Computed values

an O vacancy near the interface of orthorhombic HfO2(100) on amorphous Al2O3 (1.0 Å into the amorphous Al2O3 from interface 2, at a site bonded to 2 Al + 1 Hf) was studied in HISS (remark: one site in one model; the same calculation in HSE06 missed its lab check), where its defect charge transition energy (+1/0) above the valence band edge of orthorhombic HfO₂ equals 4.54 eV.
hydrogen interstitial near the interface between orthorhombic HfO₂(100) and amorphous SiO₂ (on the a-SiO₂ side, 1.9 Å from interface 1, bonds: 1 O at charge +1, 1 Si at charge -1) was studied in HSE06 (remark: one site in one model; a metastable level; the H stays a proton, with its electrons on the stack's own atoms; this method missed its lab check), where its defect charge transition energy (+1/0) above the valence band edge of orthorhombic HfO₂ equals 5.72 eV, its adiabatic (+1/0) trap level below the orthorhombic HfO₂ conduction band equals 0.31 eV, its Et − Ev (+1/0), a-SiO₂ equals 6.25 eV and its (+1/0) charge transition level below the CBM of amorphous SiO₂ equals 1.22 eV.